## the aqueous cleavage of the Si-N bond of Si(OH)3-NHSiH3 (a cluster model of silicon nitride) by water (helped by acetic acid), 3 further explicit waters, etchant at 1 mol/L, associative path
ωB97M-V/SMD//B3LYP-D4 results
remark: this method missed its lab check; in ωB97M-V/SMD it lies below a neighboring minimum, so is no barrier from that side
Gibbs energy ΔG of transition state 2 (transfer of hydrogen) relative to the infinitely separated reactants at 25 °C: 20.1 kJ mol⁻¹

## 4H-silicon carbide [P6_3mc, hexagonal], Ti_Si-O_i, 4H polytype, charge 0, Cs symmetry, local vibrational mode: the highest of 2, an asymmetric C-O-Si stretch
RPBE at r2SCAN's lattice results
remark: the structure may be metastable in r2SCAN
harm. freq.: 1202 1/cm